Computed values

* CuHgSeCl (Pbam, No. 55): r²SCAN+D4 density-of-states mass of the electrons 0.34 mₑ, electrons' least distance to the next band, among the states near their edge 0.22 eV, electron mass in the lightest direction 0.32 mₑ, electron mass in the heaviest direction 0.44 mₑ, electrons' distance to the next band at their edge 0.30 eV, density-of-states mass of the holes 1.69 mₑ
* CaPbS2 (P4/mmm, No. 123): r²SCAN density-of-states mass of the electrons 0.35 mₑ, electron mass in the lightest direction 0.13 mₑ, electron mass in the heaviest direction 0.69 mₑ, electrons' distance to the next band at their edge 0.44 eV, density-of-states mass of the holes 0.21 mₑ, hole mass in the lightest direction 0.13 mₑ
* Ga3AlO6 (R3): r²SCAN density-of-states mass of the electrons 0.30 mₑ, electron mass in the lightest direction 0.30 mₑ, electron mass in the heaviest direction 0.31 mₑ, electrons' distance to the next band at their edge 3.51 eV, density-of-states mass of the holes 6.70 mₑ, hole mass in the lightest direction 2.00 mₑ
* Pb2AuI7 (P-1, No. 2): r²SCAN+rVV10 density-of-states mass of the electrons 2.53 mₑ, electron mass in the lightest direction 0.27 mₑ, electron mass in the heaviest direction 11.64 mₑ, electrons' distance to the next band at their edge 2.17 eV, density-of-states mass of the holes 2.57 mₑ, hole mass in the lightest direction 0.68 mₑ
* GeTe3I2 (P-3m1, No. 164): r²SCAN+D4 density-of-states mass of the electrons 0.29 mₑ, electrons' least distance to the next band, among the states near their edge 0.33 eV, electron mass in the lightest direction 0.14 mₑ, electron mass in the heaviest direction 1.69 mₑ, electrons' distance to the next band at their edge 0.44 eV, density-of-states mass of the holes 5.24 mₑ
* trigonal FeGa2S4: r²SCAN density-of-states mass of the electrons 8.89 mₑ, electron mass in the lightest direction 6.95 mₑ, electron mass in the heaviest direction 12.41 mₑ, electrons' distance to the next band at their edge 0.00 eV, density-of-states mass of the holes 10.39 mₑ, hole mass in the lightest direction 5.81 mₑ
* α-SnS (Pnma): r²SCAN+rVV10 density-of-states mass of the electrons 0.46 mₑ, electron mass in the lightest direction 0.18 mₑ, electron mass in the heaviest direction 0.55 mₑ, electrons' distance to the next band at their edge 0.96 eV, density-of-states mass of the holes 1.13 mₑ, hole mass in the lightest direction 0.32 mₑ; vs observed: electron mass = 0.45 m_e (orthorhombic, density-of-states), hole mass = 0.95 m_e (orthorhombic, density-of-states)
* CaMnCdP2 (P21/m, No. 11): r²SCAN+rVV10 density-of-states mass of the electrons 2.25 mₑ, electron mass in the lightest direction 0.44 mₑ, electron mass in the heaviest direction 2.55 mₑ, electrons' distance to the next band at their edge 0.02 eV, density-of-states mass of the holes 0.73 mₑ, hole mass in the lightest direction 0.20 mₑ
* BaSn3S4 (R3m): r²SCAN+rVV10 density-of-states mass of the electrons 0.31 mₑ, electron mass in the lightest direction 0.31 mₑ, electron mass in the heaviest direction 0.38 mₑ, electrons' distance to the next band at their edge 0.78 eV, density-of-states mass of the holes 0.68 mₑ, hole mass in the lightest direction 0.40 mₑ
* BiSBr (P4/nmm): r²SCAN+rVV10 density-of-states mass of the electrons 0.73 mₑ, electron mass in the lightest direction 0.14 mₑ, electron mass in the heaviest direction 1.54 mₑ, electrons' distance to the next band at their edge 0.40 eV, density-of-states mass of the holes 1.29 mₑ, hole mass in the lightest direction 0.17 mₑ
* BaTeO3 (Ama2, No. 40): r²SCAN density-of-states mass of the electrons 2.84 mₑ, electron mass in the lightest direction 0.69 mₑ, electron mass in the heaviest direction 13.73 mₑ, electrons' distance to the next band at their edge 1.08 eV, density-of-states mass of the holes 7.15 mₑ, hole mass in the lightest direction 0.53 mₑ
* MnInAsSe (R3m, No. 160): r²SCAN density-of-states mass of the electrons 0.13 mₑ, electron mass in the lightest direction 0.09 mₑ, electron mass in the heaviest direction 0.28 mₑ, electrons' distance to the next band at their edge 1.20 eV, density-of-states mass of the holes 0.98 mₑ, hole mass in the lightest direction 0.37 mₑ
* ordered SiI0.5Br0.5 (P3m1, No. 156): r²SCAN+rVV10 density-of-states mass of the electrons 0.31 mₑ, electron mass in the lightest direction 0.27 mₑ, electron mass in the heaviest direction 0.48 mₑ, electrons' distance to the next band at their edge 1.08 eV, density-of-states mass of the holes 1.78 mₑ, hole mass in the lightest direction 0.81 mₑ
* ScGaO3 (P63cm, No. 185): r²SCAN density-of-states mass of the electrons 0.45 mₑ, electron mass in the lightest direction 0.43 mₑ, electron mass in the heaviest direction 0.51 mₑ, electrons' distance to the next band at their edge 1.12 eV, density-of-states mass of the holes 8.82 mₑ, hole mass in the lightest direction 1.69 mₑ
* TlSbS2 (R-3m, No. 166): r²SCAN+rVV10 density-of-states mass of the electrons 0.40 mₑ, electron mass in the lightest direction 0.17 mₑ, electron mass in the heaviest direction 0.19 mₑ, electrons' distance to the next band at their edge 1.29 eV, density-of-states mass of the holes 0.19 mₑ, hole mass in the lightest direction 0.17 mₑ
* Cu2MgTe2 (P-3m1, No. 164): r²SCAN+rVV10 density-of-states mass of the electrons 0.75 mₑ, electron mass in the lightest direction 0.20 mₑ, electron mass in the heaviest direction 0.23 mₑ, electrons' distance to the next band at their edge 2.12 eV, density-of-states mass of the holes 3.11 mₑ, hole mass in the lightest direction 0.96 mₑ